First-principles data

r²SCAN run on Pd6Mg5Si [Cmmm] finished: width of the energy range where the principal components of Re ε differ in sign = 0.00 eV, interband ε2 averaged over 800–2500 nm = 22
r2SCAN+rVV10 run on C22H24O2 [P-1] finished: principal EFG component Vzz at the O site = -17.9 ×10²¹ V/m², O quadrupolar asymmetry parameter ηQ = 0.24, magnitude of CQ(O) = 11.1 MHz, highest O NQR frequency = 3.29 MHz
r2SCAN+rVV10 run on CrCuTe4 [C2/m] finished: ρ × λ (worst axis) = 92.4 ×10⁻¹⁶ Ω m²
r²SCAN run on Sn4AgPd15 [P4/mmm] finished: occupation n_4d per Pd atom = 9.4, centre of gravity of the occupied Pd 4d states with respect to the Fermi energy = -2.61 eV, occupation n_4d per Ag atom = 9.8, centre of gravity of the occupied Ag 4d states with respect to the Fermi energy = -4.25 eV, occupation n_5s per Sn atom = 1.4, centre of gravity of the occupied Sn 5s states with respect to the Fermi energy = -7.66 eV